DFT results

crystal & space group & method & Re ε$_{r}$ at 633 nm wavelength & Im(ε) at 633 nm \\
\hline
Pd$_{7}$Cu$_{4}$Ag & C2/m & r2SCAN & -10 & 18 \\
NbReSi & Ima2 & r2SCAN & 19 & 29 \\
Ni$_{7}$AlGe$_{2}$ & I4/mmm & r2SCAN & -9.3 & 17 \\
BaPdGe$_{3}$ & Cmcm & r2SCAN & -1.4 & 14 \\
Sr$_{4}$Zn$_{3}$Si$_{5}$ & P-6m2 & r2SCAN & 2.5 & 14 \\
MnIr$_{7}$ & Fm-3m & r2SCAN & -20 & 31 \\
La$_{6}$YS$_{8}$ & Fm-3m & r2SCAN+rVV10 & 0.43 & 1.6 \\
ordered Ba$_{0.5}$Ca$_{0.5}$RuSi & P4mm & r2SCAN & 5.1 & 10 \\
Cs$_{3}$PtP$_{2}$ & C2/c & r2SCAN+rVV10 & 6.8 & 5.9 \\
LaAgGa & C2/m & r2SCAN & -1.9 & 20 \\
CaZrNbIr2 & I-4m2 & r2SCAN & 3.7 & 11 \\
Sc$_{3}$IrIn$_{3}$Si$_{2}$ & P-62m & r2SCAN & 9.9 & 21 \\